## V8Nb [I4/mmm]
MACE-MPA-0 (machine-learned potential) results
ΔH_f: 0.02 eV per atom

## Ni3Cu2Co2 [C2/m, No. 12]
DFT (PBEsol) results
magnetic moment: 0.67 μB/atom

## ordered LaSbO2I1.5Br0.5 [I4mm, No. 107]
MACE-MPA-0+D3(BJ) (machine-learned potential) results
lowest Γ-point phonon frequency excluding acoustic modes (imaginary reported as negative): -132.9 cm^-1

## SrZnSi2O6 [R-3, No. 148]
DD-r2SCANH results
computed band gap: 7.27 eV